Calculated properties

We ran PET-OMat-S+D3(BJ) (machine-learned potential) on the (11-20) surface of Cs3Cl2Br (space group P-3m1) (12.4 Å film) and found that its surface formation energy is 0.2 J m-2.
We ran PET-OMAD-S (machine-learned potential) on a (11-20) slab of ordered AlP0.5As0.5 (space group P-6m2, No. 187) (slab thickness = 7.3 Å) and found that its surface formation energy is 0.6 J m-2.
We ran HSE06 on a (010) slab of AlO4W (space group Cmmm, No. 65) (slab thickness = 13.3 Å) (remark: doubtful: it includes the strain energy of another functional's geometry) and found that its surface formation energy is 0.8 J m-2.
We ran r²SCAN on a (100) slab of Ir2RhTe6 (space group C2/m, No. 12) (slab thickness = 10.0 Å) and found that its surface formation energy is 0.6 J m-2.
When a (10-10) slab of MgSc2YZn4 (space group R-3m, No. 166) (slab thickness = 5.4 Å) is calculated with PET-MAD-S 1.6 (machine-learned potential), the surface formation energy is 1.2 J m-2.
When a (100) slab of IrSi2Y2 (space group P4/mbm, No. 127) (slab thickness = 12.9 Å) is calculated with SevenNet-0 (machine-learned potential), the surface formation energy is 1.1 J m-2.
When a (10-10) slab of CaLa2Te3 (space group P-3m1, No. 164) (slab thickness = 15.5 Å) is calculated with PET-OMAD-S (machine-learned potential), the surface formation energy is 0.8 J m-2.
When a (100) slab of AlLa2Ru2 (space group Immm, No. 71) (slab thickness = 8.0 Å) is calculated with rev-vdW-DF2 (remark: doubtful: it includes the strain energy of another functional's geometry), the surface formation energy is 1.3 J m-2.
We ran PET-MAD-S 1.6 (machine-learned potential) on the (101) surface of Ag2In2Sn (space group P4/mbm) (6.1 Å film) and found that its surface formation energy is 0.5 J m-2.
We ran GGA-PBEsol on the (110) surface of Ga2AsBi (space group I-42d) (10.6 Å film) and found that its surface formation energy is 0.5 J m-2.
When a (0001) slab of Au4Mg3Y2 (space group P-3m1, No. 164) (slab thickness = 9.5 Å) is calculated with MS0 (remark: doubtful: it includes the strain energy of another functional's geometry), the surface formation energy is 0.8 J m-2.
We ran rev-vdW-DF2 on a (110) slab of BaF6Si (space group Fm-3m, No. 225) (slab thickness = 9.0 Å) and found that its surface formation energy is 0.6 J m-2.
When a (010) slab of Ca2N2S (space group C2/c, No. 15) (slab thickness = 5.8 Å) is calculated with TM (remark: doubtful: it includes the strain energy of another functional's geometry), the surface formation energy is 0.8 J m-2.
We ran GGA-PBEsol on the (010) surface of NpPt (space group Cmcm) (5.1 Å film) and found that its surface formation energy is 1.2 J m-2.
When the (110) surface of MgScCu2 (space group Fm-3m) (4.5 Å film) is calculated with GGA-PBEsol, the surface formation energy is 1.3 J m-2.
When a (010) slab of Cu6Pd5Pt (space group Cmmm, No. 65) (slab thickness = 12.6 Å) is calculated with GGA-PBEsol, the surface formation energy is 1.8 J m-2.